Simulation summary

With DFT (PBEsol), we obtain for AlI4Li in I-4 a mh* (harmonic average over directions) of 1.239 m_e, a polycrystalline shear modulus in the Voigt-Reuss-Hill approximation of 3.41 GPa, an E_VRH of 8.59 GPa, a second-order elastic constant C11 of 8.97 GPa and a second-order elastic constant C12 of 2.13 GPa. With DFT (r2SCAN), we obtain for CdMg2S2Se in R3m a mh* (harmonic average over directions) of 0.486 m_e. With hybrid DFT (HSE06), we obtain for CsFH in C2/m (remark: doubtful) a mh* (harmonic average over directions) of 1.876 m_e. Calculations on YLiSe2 in P-3m1 with DFT (LDA) yield a mh* (harmonic average over directions) of 0.395 m_e. With DFT (r2SCAN), we obtain for BaClKSe in P4/mmm (remark: doubtful) a mh* (harmonic average over directions) of 0.555 m_e. With DFT (r2SCAN), we obtain for CsLaSeTe in R3m a mh* (harmonic average over directions) of 0.625 m_e. With hybrid DFT (HSE06), we obtain for Ga3Al2AsN2P2 in Cm (remark: doubtful: the gap is so narrow that the bands may be inverted) a mh* (harmonic average over directions) of 0.360 m_e. Calculations on Cd2Mg2STe3 in P3m1 with DFT (PBEsol) yield a mh* (harmonic average over directions) of 0.295 m_e, a polycrystalline shear modulus in the Voigt-Reuss-Hill approximation of 13.08 GPa, an E_VRH of 35.48 GPa, a second-order elastic constant C11 of 60.04 GPa and a second-order elastic constant C12 of 33.69 GPa.